1. aqueous [Zn(C4H4O4)(H2O)5], octahedral, singlet, ligand bound by 1 carboxyl O; ligand, in any protonation state: succinate: ωB97M-V/SMD//B3LYP-D4 with no outer waters E_HOMO -9.837 eV, E_LUMO (possibly a diffuse state) 0.451 eV, gas-to-solution transfer energy (continuum solvent model) -234.5 kJ/mol, dipole moment μ 17.23 D
2. one NH3 molecule on free-standing monolayer h-BN with a triangular nine-atom hole (six B and three N) whose 9 rim atoms each carry one H: HSE06-D3(BJ) on r²SCAN+rVV10 geometries (remark: r2SCAN+rVV10 missed its lab check on the few such cases measured; partly strain, at r2SCAN+rVV10's lattice constant) permeation barrier from the physisorbed state 0.252 eV
3. AlN(0001) with 0.75 ML NH2 + 0.25 ML NH3 on the surface Al atoms, MoOF4 adsorbed, 1.00 nm² of surface per supercell: r²SCAN+rVV10 (remark: includes a surface proton's move; the polar slab has an unscreened field) adsorption-induced change in cell dipole moment, positive with the positive end outward -1.33 e Å, zero-point energy correction to the adsorption energy 0.05 eV, harmonic adsorption entropy at 250 °C and 1 bar -201 J/(mol K)
4. initially bare bixbyite In2O3(111), after replacing 5.1 O per nm² by S, periodic surface cell, 1.78 nm² in area: r²SCAN+rVV10 mean Bader charge per added sulfur atom bonded to 3 In -0.88 e, mean S-In bond distance for added S coordinated to 3 In 2.507 Å
5. TaSi2 (#180), randomly located oxygen interstitial defects (O_i), N_defects/N_sites = 12.2/100: PBEsol (remark: the interstitials may not be on their most stable site) minimum O–O nearest-neighbor distance 2.33 Å, minimum O–Ta nearest-neighbor distance 2.00 Å, minimum O–Si nearest-neighbor distance 1.64 Å, minimum Ta–Ta nearest-neighbor distance 2.87 Å, minimum Ta–Si nearest-neighbor distance 2.40 Å, minimum Si–Si nearest-neighbor distance 2.32 Å
6. W (#229), randomly located boron interstitial defects (B_i), concentration of 3.0 per 100 host sites, no thermal vibrations, isotropic average: PBEsol + Kubo-Greenwood (remark: not checked against measurements; spin-orbit coupling, which is left out, would probably raise it) ρ_res 16.8 uOhm cm, specific residual resistivity of the defects ρ0/c 5.6 μΩ cm per % of sites
7. rhombohedral BaTiO3 (R3m), As on Ti's site, in the growth that favours it most, with chemical potentials relative to the elements of 0 eV for As and -5.34 eV for Ti: r²SCAN with HSE06 band edges (remark: not checked against measurements) formation energy in the +1 charge state with the Fermi level at the valence band maximum -0.92 eV, formation energy in the 0 charge state with the Fermi level at the valence band maximum 2.17 eV, formation energy in the -1 charge state with the Fermi level at the valence band maximum 4.43 eV, defect formation energy E^f for a mid-gap Fermi level 1.06 eV
8. 3C-SiC (F-43m), N on C's site next to a vacancy of C, in its lowest form at each charge: DD-r²SCAN (remark: not checked against measurements) P_min (q = -1, EF at VBM), lowest principal value of the elastic dipole tensor Pij (P > 0 for expansion) -27.1 eV, P2 (principal elastic dipole components ordered P1 ≤ P2 ≤ P3, positive = expansive), q = -1, EF = E_VBM 5.5 eV, P_max(q = -1, EF = E_VBM), largest eigenvalue of the elastic dipole tensor (positive = expansion) 15.6 eV
9. CdAg2Mg (#225): r²SCAN + SOC + Boltzmann transport (remark: the same calculation in r2SCAN missed its lab check) ρph(295 K) 4.49 uOhm cm, ρph(373 K) 5.72 uOhm cm, ρph(673 K) 10.4 uOhm cm
10. the aqueous cleavage of the Ge-Sn bond of GeF3-SnH3 (a cluster model of GeSn) by HF, 3 further explicit waters, etchant at 1 mol/L, associative path: PBE0-D3(BJ)/SMD//B3LYP-D4 (remark: this method missed its lab check; in ωB97M-V/SMD it lies below a neighboring minimum, so is no barrier from that side) ΔG(isolated reactants → H-transfer TS4) at 25 °C 165.8 kJ/mol, Gibbs free energy of TS5 (H transfer) relative to the separated reactants at 25 °C 160.5 kJ/mol
11. α-cristobalite SiO2(101) slab bearing 4.9 single silanols (≡Si-OH) per square nanometer of surface, band of the torsion of OH bonded to Si (mixed with the N-C stretch of CH3 bonded to N; rock of CH3 bonded to C; one mode per cell) at the reacting site after the step O-H* + Hf(NEtMe)4 → O-Hf(NEtMe)3* + HNEtMe, computational cell 1.6 nm² in area: r²SCAN+rVV10 (remark: the product may have lower forms) assigned motion's contribution to the vibrational band 25 %
12. Si0.5Ge0.5(100)-(2×1) slab whose dimer atoms each carry one H, surface Si atom (bonded to Si and 2 Ge, and to O of the adsorbate; 0.1 Å below the adsorbate-free surface's top heavy atom) beside reacted hexafluoroacetylacetone (enol) (turned into C5H3F6O2 (with H from the slab, on Si)), coverage = 0.82/nm2: r²SCAN+rVV10 (remark: one random arrangement of the alloy; other products may be lower) length of the Si–Si bond 2.36 Å, shortest Si-Ge bond distance 2.40 Å, length of the longest silicon–germanium bond 2.44 Å, surface–adsorbate Si–O bond length 1.68 Å
13. amorphous In-Ga-Zn oxide (In:Ga:Zn = 1:3:2), In atom (bonded to 6 O at 2.11 to 2.41 Å), defect-free, quenched sample 5: LAK on r²SCAN geometries (remark: such values missed their lab check, which had only other elements; a learned potential made the glass) ¹¹⁵In nuclear quadrupole coupling constant (C_Q) 212 MHz
14. amorphous Si3N4 film surface with NH2 and NH site densities of 4.3 and 4.3 nm⁻², respectively, bis(ethylcyclopentadienyl)ruthenium adsorbed on a full inhibitor layer of acetylacetone (enol) (bound by Hacac + NH2* → C5H7O2* + NH3; 3.4 per nm²), 1.16 nm² of surface per supercell: rev-vdW-DF2//r²SCAN+rVV10 (remark: not checked against measurements; one patch of a glass that a learned potential made; the slab has a lower form) adsorption energy for molecular (undissociated) adsorption, negative if favourable -0.67 eV
15. gaseous SbH2F⁻, doublet, anion of: fluorodihydridoantimony: ωB97X-D3(BJ) Hirshfeld partial charge on antimony -0.22 e, lowest net atomic charge on H from Hirshfeld population analysis -0.18 e, highest q_Hirshfeld among the H atoms -0.11 e, Hirshfeld partial charge on fluorine -0.49 e, Hirshfeld spin population on the Sb atom 0.80, minimum stockholder (Hirshfeld) spin population at an individual H atom 0.02
16. CH3CH(CH3)NCHCHNC(CH2)CH3 adsorbed on Ni/Si-terminated NiSi(111): r²SCAN+rVV10//rev-vdW-DF2 (remark: the same calculation in rev-vdW-DF2 missed its lab check) E_ads (negative if bound) -4.77 eV, formation energy relative to CH4(g), NH3(g) and H2(g) 6.10 eV
17. interstitial F at the coincidence interface of tetragonal MoSi2(110) with N-terminated TiN(111), interfacial solute density of one atom per 0.71 nm², 4:9 surface cells in coincidence at 0.1°, TiN side strained by 0.9% and 0.6%: RPBE (remark: the same calculation in r2SCAN missed its lab check; an idealized interface, with no sites tried inside the TiN; the fracture surfaces are metastable) solute-induced change in the work of separation per solute atom in the Rice-Wang model, solute on the TiN side after fracture (negative = embrittling) -1.40 eV
18. aqueous conversion of [Cu(C3H3NS)(H2O)3]⁺ (distorted tetrahedral, singlet, ligand bound by 1 ring N) to [Cu(C3H3NS)(H2O)2]⁺ (T-shaped, singlet, ligand bound by 1 ring N), balanced by liquid water; ligand, in any protonation state: thiazole: PBE0-D3(BJ)/SMD//B3LYP-D4 with no outer waters (remark: not checked against measurements) standard Gibbs energy change (ΔG°, 25 °C) -8.3 kJ/mol
19. solid Ga2(C6H14NO)2(tBu)4 (C6H14NO has SMILES CC(C)(C)NCC[O-]), molecular crystal, space group P21/c, Z = 2 in the primitive cell: rev-vdW-DF2 mean Ga–O bond distance 1.992 Å, mean Ga–C bond distance 2.028 Å, shortest intermolecular hydrogen–hydrogen contact distance 2.11 Å, min. intermol. C-H dist. 2.85 Å, shortest intermolecular carbon–carbon contact distance 3.54 Å
20. perovskite-phase SrTiO3 with Zr occupying 1 of the Ti sites in 4 formula units, (001) film, -3% biaxial strain, space group P4, pseudocubic axes with a ≤ b, single domain, T = 0 K, constant strain: PBEsol (remark: the same calculation in r2SCAN+rVV10 missed its lab check; for one orientation of the dopants; the cell is polar, so this may be a frozen ferroelectric's response; omits the quantum motion that keeps real SrTiO3 non-polar) ΔD/(ε0 ΔE) normal to the film between E = ±1 MV/cm 42.8, electric-field-induced polarisation at 1 MV/cm along the stiffer of the two film-normal directions 3.57 μC/cm2, out-of-plane energy storage density at 1 MV/cm (stiffer polarity) 1.75 J/cm³
21. amorphous InGaZnO4, 96 O atoms, defect-free, quenched sample 5: r2SCAN (remark: not checked against measurements; a learned potential made the glass) standard deviation of the initial-state O 1s core-level shift across atoms 0.33 eV, minimum initial-state O 1s binding energy shift relative to the mean -0.67 eV, most positive initial-state O 1s chemical shift from the average binding energy of these oxygen atoms 0.68 eV
22. gas-phase ion-pair formation e⁻ + PH(iPr) → PH⁻ + iPr⁺ + e⁻: ωB97M-V//ωB97X-D3(BJ) (remark: not checked against measurements) 0 K thermochemical threshold energy 8.91 eV
23. monoclinic ZrO2 (P21/c), Ge on Zr's site, net spin 1 μB at charge -1 and 0 μB at charge -2: DD-r²SCAN (remark: one charge is never the lowest (negative U); the host also self-traps holes; such values missed their lab check) 0 K emission peak width (FWHM) for capture of a VBM hole by the -2 charge state 0.60 eV
24. phosphorus–krypton neutral-atom pair in isolation, lowest of the calculated electronic states: scalar-relativistic r²SCAN HOMO level at 3 Å separation -6.01 eV, HOMO level at 3.25 Å separation -6.32 eV, HOMO level at 3.5 Å separation -6.50 eV